Computed values

Crystal  Space group  Case  Theory  Remark  Energy of formation [eV]
ordered Ge0.6Si0.4  No. 15  neutral interstitial germanium (Ge_i), supercell size: 50 atoms, chemical potential limit: Ge-rich  DFT-HSE06  doubtful: it includes the strain energy of another functional's geometry  4.8
CaSc2Zr3N6  P-1  neutral Zr vacancy (site 1 of 2), 36-atom cell, from the pure elements  r2SCAN+D3(BJ)-ATM  doubtful: it includes the strain energy of another functional's geometry  5.8